{"formula": "TaNbB3", "sg": "Amm2", "case": "+1.5% uniaxial strain along [010]", "xc": "r²SCAN", "density of states within about 0.2 eV of the Fermi level [states/eV per atom]": 0.256, "energy relative to the unstrained cell [meV/atom]": 2.723, "uniaxial stress, positive in tension [GPa]": 5.887}